Calculated properties

crystal	symmetry	theory	result	measured
La2NiGa10	I4/mmm, No. 139	PBE	formation enthalpy -0.5 eV/atom	-
MgTiO3	P4mm, No. 99	PBEsol	static relative permittivity 15	MgTiO3 (R-3): static permittivity = 17 (ceramic, at 5 GHz)